Calculations on the recoil ejection of Cl from the surface of AlN(0001), with NH2 on three in four of the top Al atoms and NH3 on the rest, then modified (NH2 replaced by Cl: 1.0 per nm²) (T = 0 K, cell area A = 1.00 nm², outward recoil ⊥ surface, Cl bound to 1 surface Al, height −0.22 Å relative to the topmost atom) with r²SCAN molecular dynamics (remark: not checked against measurements; it probably comes clear as an ion, and the cost of making it neutral is counted) yield a minimum recoil energy for ejection of 6.73 eV and a threshold recoil energy / frozen-atom removal energy of 1.26.